{"formula": "Al1 Ga3 N4", "sg": "Pm", "case": "N on the Ga site (N_Ga), Wyckoff site 1b, x = 0.0, y = 0.5, z = 0.5", "xc": "HSE", "remark": "further charges may be stable", "transition level above valence band (+2/+1) [eV]": 0.94, "transition level below conduction band (+2/+1) [eV]": 2.78, "transition level above valence band (+1/0) [eV]": 1.92, "transition level below conduction band (+1/0) [eV]": 1.80, "transition level above valence band (0/-1) [eV]": 2.61, "transition level below conduction band (0/-1) [eV]": 1.10}
{"formula": "Bi6 O20 Sr1 V4", "sg": "P-1", "case": "neutral vanadium vacancy defect (Va_V), under V-rich conditions, 2i site with fractional coordinates 0.05, 0.28, 0.76", "xc": "r²SCAN", "unrelaxed formation energy [eV]": 16.87, "change of net moment [μB]": 1}
{"formula": "Bi2 O21 S6", "sg": "P-1", "case": "Cu in an interstitial position (Cu_i)", "xc": "r2SCAN+rVV10 with HSE06 band edges", "remark": "further charges may be stable", "transition level above valence band (+3/+2) [eV]": 0.08, "transition level below conduction band (+3/+2) [eV]": 5.94, "transition level above valence band (+2/+1) [eV]": 2.53, "transition level below conduction band (+2/+1) [eV]": 3.49, "transition level above valence band (+1/-1) [eV]": 3.50, "transition level below conduction band (+1/-1) [eV]": 2.52}
{"formula": "Cd1 Cu2 S3 Si1 Te1(110) surface", "sg": "Cm", "case": "half a plane of Cd termination above S, from the bulk band edges", "xc": "r²SCAN", "ionization energy [eV]": 5.22}
{"formula": "Li2 O13 Ti6", "sg": "C2/m", "case": "Ti vacancy defect (Vac_Ti), Wyckoff 4i, at 0.23 0 0.77 in direct coordinates", "xc": "r2SCAN with HSE06 band edges", "remark": "further charges may be stable", "unpaired electrons (charge +4)": 2, "unpaired electrons (charge +3)": 3, "unpaired electrons (charge +2)": 2, "unpaired electrons (charge -1)": 1, "unpaired electrons (charge -4)": 0.00}
{"formula": "Ba3 O9 Sb2 Sr1", "sg": "P-1", "case": "Ba vacancy defect (Vac_Ba), Wyckoff position 2i (0.36, 0.68, 0.6), at the chemical potential limit that most favours the defect", "xc": "r2SCAN with HSE06 band edges", "formation energy with Fermi level at valence band top (charge +1) [eV]": 2.52, "formation energy with Fermi level at valence band top (charge -1) [eV]": 4.67, "formation energy with Fermi level at valence band top (charge -2) [eV]": 6.18}
{"formula": "majindeite (Mg2Mo3O8)", "case": "H in an interstitial position (H_i), in the growth limit that most favours this defect", "xc": "r2SCAN with HSE06 band edges", "formation energy with Fermi level at valence band top (charge +1) [eV]": -0.67, "formation energy with Fermi level at valence band top (charge 0) [eV]": 1.07, "formation energy with Fermi level at valence band top (charge -1) [eV]": 3.70}
{"formula": "Ru0.062Sr0.938O", "sg": "Fm-3m", "case": "random-alloy phase", "xc": "r²SCAN", "mixing energy [meV/atom]": 17.5, "interaction parameter [eV per shared site]": 0.599, "net spin moment [μB/atom]": 0.00, "density [g/cm³]": 5.24, "volume above Vegard's law [%]": -1.0}
{"formula": "L12 ScRh3(100) surface", "case": "ScRh termination above 2 Rh", "xc": "r²SCAN", "work function [eV]": 4.34}
{"formula": "GeAsSe", "sg": "Pnna", "case": "Ge vacancy, site 4c at 0.25 0 0.23", "xc": "r2SCAN+rVV10 with HSE06 band edges", "remark": "further charges may be stable", "zero phonon line (electron capture at charge 0) [eV]": 1.43, "relaxation energy (electron capture at charge 0) [eV]": 1.02}
{"formula": "wakefieldite (YVO4)", "case": "O interstitial (O_i)", "xc": "r2SCAN with HSE06 band edges", "zero phonon line (hole capture at charge -2) [eV]": 3.15, "relaxation energy (hole capture at charge -2) [eV]": 1.25, "emission peak if radiative (hole capture at charge -2) [eV]": 1.91, "emission width at 300 K (hole capture at charge -2) [eV]": 0.66}
{"formula": "Cd4 S1 Se2 Te1(110) surface", "sg": "I-42m", "case": "Cd2TeS termination above Cd, from the bulk band edges", "xc": "r2SCAN+rVV10", "ionization energy [eV]": 5.89}
{"formula": "Be2TeS", "sg": "I-42d", "case": "Li on Be's site", "xc": "r2SCAN with HSE06 band edges", "remark": "further charges may be stable", "unpaired electrons (charge 0)": 1, "unpaired electrons (charge -1)": 0.00}
{"formula": "cubic diamond (C)", "case": "Ge-C pair (Ge_C–C_i)", "xc": "r²SCAN", "binding energy (positive if they attract) (Ge_C(0) + C_i(+1) → Ge_C–C_i(+1)) [eV]": 1.24, "binding energy (positive if they attract) (Ge_C(0) + C_i(0) → Ge_C–C_i(0)) [eV]": 1.36, "binding energy (positive if they attract) (Ge_C(0) + C_i(-1) → Ge_C–C_i(-1)) [eV]": 2.45}
{"formula": "BaSbO(BO3)", "sg": "Pnma", "case": "Si on B's site", "xc": "HSE", "transition level above valence band (+1/0) [eV]": 2.75, "transition level below conduction band (+1/0) [eV]": 2.08, "transition level above valence band (0/-1) [eV]": 4.62, "transition level below conduction band (0/-1) [eV]": 0.21}
{"formula": "diamond-cubic Ge", "case": "N-Sn pair (N_Ge–Sn_Ge)", "xc": "r²SCAN", "transition level above valence band (+1/0) [eV]": 0.11, "transition level above valence band (0/-1) [eV]": 0.31}